[HSE] C10H10O4 in P21/c: calculated Eg = 5.44 eV
[HSE] scandium zirconium nitride (Sc2ZrN2) in R-3m: calculated Eg = 0.00 eV
[r2SCAN+rVV10] Cs2NaCmI6 in Fm-3m: calculated Eg = 2.90 eV
[r²SCAN] lanthanum copper phosphide (LaCu2P2) in P-3m1: calculated Eg = 0.00 eV